First-principles data

ordered Rb0.5K0.5IO3 in Pm, neutral vacancy on the O sublattice (V_O) (1-fold site), 30-atom supercell, elemental reference states
functional: SCAN+rVV10
remark: doubtful: it includes the strain energy of another functional's geometry
formation energy: 1.92 eV

AlFe3Sc2(10-10) slab in P63/mmc, film 12.9 angstroms in thickness
functional: DFT-HSE06
remark: doubtful: it includes the strain energy of another functional's geometry
surface energy: 1.60 J/m²

MgO4Ru, (001) surface slab, film thickness ~10 Å, plane indexed on the ordered lattice, Se replacing the outermost O atoms
functional: DFT-PBEsol
spin polarisation near the Fermi level: 0.04 %
largest spin moment on one atom: 0.299 μB

AlAuLa(100) slab in Imm2, film 9.2 angstroms in thickness
functional: DFT-r2SCAN
surface energy: 1.25 J/m²

GaIn5Se5Te in P3m1, neutral vacancy on the In sublattice (V_In) (site 1 of 5), 36-site supercell
functional: rVV10
remark: doubtful
net spin moment of the cell: 0.490 μB
largest spin moment on one atom: 0.099 μB

BaGeNi, (001) surface slab, film thickness ~8 Å, plane indexed on the ordered lattice, Si replacing the outermost Ge atoms
functional: DFT-PBEsol
mean distance to the nearest neighbour: 2.530 Å
height between the outermost atoms: 6.388 Å
distance from a replaced site to the nearest atom of the rest of the film: 2.179 Å

YGe in Pnma, (100) surface, 11.8 Å film
functional: SevenNet-l3i5 (machine-learned potential)
surface energy: 1.11 J/m²

LaAlO3 (LAO) in C2/c, (001) slab, film 11.3 angstroms in thickness
functional: DFT-HSE06
electron affinity: 1.13 eV

Np2Se5 in P42/nmc
functional: rVV10
calculated band gap: 0.00 eV

CdPb2SSe2(010) slab in Imm2, film 8.9 angstroms in thickness
functional: DFT-r2SCAN
calculated smallest direct gap: 1.176 eV

Co3Ni2Pt3(100) slab in Immm, film 9.1 angstroms in thickness
functional: DFT (LDA)
density of states within about 0.2 eV of the Fermi level: 1.416 states/eV per atom
spin polarisation near the Fermi level: -65.58 %
largest spin moment on one atom: 1.906 μB

La4Pd3Pt in Pmm2, neutral Pd on the Pt site (Pd_Pt), 32-atom supercell, elemental reference states
functional: vdW-DF-C09
remark: doubtful: it includes the strain energy of another functional's geometry
formation energy: 0.66 eV

AsGaNa in C2/m, neutral vacancy on the Ga sublattice (V_Ga), 36-site supercell
functional: N12-SX
remark: doubtful: the k-mesh, or the interpolation on it, may be too coarse
net spin moment of the cell: 1 μB
largest spin moment on one atom: 0.186 μB

CaPd6Y in P-6m2, neutral vacancy on the Y sublattice (V_Y), 48-atom supercell, elemental reference states
functional: DFT-PBEsol
formation energy: 5.69 eV

Al2AsBP2(100) slab in I-4m2, film 3.6 angstroms in thickness
functional: HSE06@PBE
calculated band gap: 2.51 eV

Ga6Mn5 in Immm
functional: LDA+SOC
density of states within about 0.4 eV of the Fermi level: 0.830 states/eV per atom
largest spin moment on one atom: 2.471 μB
largest orbital moment on one atom, in size: 0.046 μB